r²SCAN+rVV10 run on Zn2PI [Pna21, orthorhombic] finished: formation energy from the elements = -0.43 eV per atom
r²SCAN+U run on LiLa2CoO6 [R-3, rhombohedral] finished: formation energy from the elements = -2.58 eV per atom
r²SCAN+rVV10 run on CuP2 (copper diphosphide) [P21/c, monoclinic] finished: formation energy from the elements = -0.17 eV per atom; vs lab value: formation enthalpy -121 kJ/mol (298 K)
DFT (r2SCAN) run on Mg31TiIrV15O72 [P3] finished: formation energy from the elements = -2.75 eV per atom
r²SCAN+rVV10 run on BeCO3 (beryllium carbonate) [R-3, rhombohedral] finished: formation energy from the elements = -2.02 eV per atom; vs lab value: BeCO3 (phase not stated): formation enthalpy -245 kcal/mol (298.15 K)
r²SCAN+rVV10 run on ScZrGe2 [I41md, tetragonal] finished: formation energy from the elements = -0.90 eV per atom
DFT (r2SCAN) run on Ir4SnSb3 [Pmmn, orthorhombic] finished: formation energy from the elements = -0.25 eV per atom
DFT (r2SCAN) run on Mn4TiN5 [I4/m, tetragonal] finished: formation energy from the elements = -0.84 eV per atom
r²SCAN+rVV10 run on Li2InGaSi2Te2Se6 [P1, triclinic] finished: formation energy from the elements = -0.70 eV per atom
DFT (r2SCAN) run on Cu3VO4 (copper(I) orthovanadate) [P-43n, cubic] finished: formation energy from the elements = -1.29 eV per atom
r²SCAN+rVV10 run on rocksalt magnesium selenide [Fm-3m, cubic] finished: formation energy from the elements = -1.47 eV per atom; vs lab value: formation enthalpy -272 kJ/mol, or -1.41 eV/atom (NaCl type (B1), 298 K)
DFT (r2SCAN) run on NaBaB3O6 [C2221] finished: formation energy from the elements = -2.68 eV per atom
DFT (r2SCAN) run on Ac2BiO2 [I4/mmm, tetragonal] finished: formation energy from the elements = -2.88 eV per atom
r²SCAN+U run on Ba2MoO5 [Pna21, orthorhombic] finished: formation energy from the elements = -2.77 eV per atom
DFT (r2SCAN) run on Nb12N13 [P63/m] finished: formation energy from the elements = -1.27 eV per atom
DFT (r2SCAN) run on Pt2Ag2B [P4/mbm, tetragonal] finished: formation energy from the elements = -0.19 eV per atom